Task: estimate the LAK on r2SCAN geometries result for an O atom (bonded to 1 In and 3 Zn; 2.83 Å from the defect) at interstitial H (charge -1; as H on metal; nearest metals Zn at 1.7 Å, Zn at 1.7 Å, Zn at 2.9 Å, Zn at 3.1 Å and Zn at 3.2 Å) in amorphous In-Zn oxide (In:Zn = 1:5) (remark: such values missed their lab check; a learned potential made the glass; usually not the lowest form at this charge).
Answer: ¹⁷O quadrupolar coupling constant C_Q 1.80 MHz

Task: estimate the LC-ωPBE-D3(BJ)/SMD//B3LYP-D4 result for B-O bond cleavage of BF₂-OSi(OH)₃ (borosilicate glass cluster) by two HF in aqueous solution (associative route in 1 M pre-associated etchant with 3 extra explicit solvent waters) (remark: this method missed its lab check; no saddle was found, so a constrained structure stands in for it).
Answer: Gibbs energy ΔG of the B–O bond-breaking transition state TS3 at 25 °C referenced to infinitely separated reactants 46.9 kJ mol⁻¹